When a Ga atom (bonded to 4 O; 3.65 Å from the defect) at an O vacancy (charge 0; the missing O was bonded to 2 Ga and 2 Zn; nearest metals Zn at 1.5 Å, Ga at 1.5 Å, Zn at 2.3 Å, Ga at 2.3 Å and Ga at 3.5 Å) in amorphous multicomponent oxide with In, Ga and Zn cations in a mole ratio of 1:3:2 is calculated with r2SCAN meta-GGA (remark: such values missed their lab check; a learned potential made the glass), the quadrupole coupling C_Q of ⁷¹Ga is -15.3 MHz and the field-gradient asymmetry η is 0.86. When substitutional Cr on the B site in c-boron nitride (charge 0, spin 3/2, about C2v symmetry, nucleus: B with 4 N at 1.53 to 1.59 Å, 2.55 Å from the atom with the most spin, mean of 4 alike) is calculated with r2SCAN on HSE06 geometries, the quadrupole coupling eQVzz/h of ¹¹B is 0.36 MHz and the net spin on the atom (in its Voronoi cell) is 0.011 electrons.